DFT results

HfWCN (space group P31m, No. 157) | DFT (PBE) | DOS within ~0.4 eV of E_F: 0.374 states/eV per atom
1T'-MoTe₂ | r²SCAN+D3(BJ) | DOS within ~0.4 eV of E_F: 0.306 states/eV per atom
cubic perovskite BaMoO₃ (space group Pm3̄m, No. 221), N-on-O substitution, 4.17% N substitution | DFT (r2SCAN) | DOS within ~0.4 eV of E_F: 0.361 states/eV per atom
ZrP₂ (space group Pnma, No. 62), vanadium-on-Zr substitution, 1 out of 8 | TPSS | DOS within ~0.4 eV of E_F: 0.285 states/eV per atom
Fe₃Co₂Ni (space group P4/mmm, No. 123), neutral Co antisite on the Ni site, 24-atom host supercell | DFT (PBEsol) | DOS within ~0.4 eV of E_F: 1.012 states/eV per atom | near-E_F spin polarization: -69.05 % | M_tot per cell: 50.09 μB | maximum site-projected spin moment: 2.704 μB
TiTaNbC₃ (space group I4mm, No. 107), neutral C vacancy (next to 1 Nb, 1 Ta and 4 Ti), 30-atom host supercell | DFT (PBE) | DOS within ~0.4 eV of E_F: 0.341 states/eV per atom
ordered MoTaS₃.₅Se₀.₅ (space group P3m1, No. 156), P-on-S substitution (site 7 of 7), 1 out of 21 | PBE+D3(BJ) | DOS within ~0.4 eV of E_F: 0.350 states/eV per atom
B2 BeCo, As-on-Be substitution, 1 out of 16 | DFT (LDA) | DOS within ~0.4 eV of E_F: 0.973 states/eV per atom | near-E_F spin polarization: -13.83 % | maximum site-projected spin moment: 0.194 μB
HfTi₅N₆ (space group P2/m, No. 10), neutral Ti vacancy (site 3 of 3), 24-atom host supercell | DFT (r2SCAN) | DOS within ~0.4 eV of E_F: 0.354 states/eV per atom
ordered Sn₀.₅Ge₀.₅ (space group F4̄3m, No. 216) | r²SCAN+rVV10 | DOS within ~0.4 eV of E_F: 0.035 states/eV per atom | mixing energy relative to Ge and Sn in the Fd3̄m structure: 28.14 meV per atom
SnPt2Se6 (space group P-3m1) | rSCAN | DOS within ~0.4 eV of E_F: 0.120 states/eV per atom
Ir₃PtAg₄ (space group P6̄m2, No. 187) | revPBE | DOS within ~0.4 eV of E_F: 0.860 states/eV per atom | near-E_F spin polarization: -9.73 % | maximum site-projected spin moment: 0.341 μB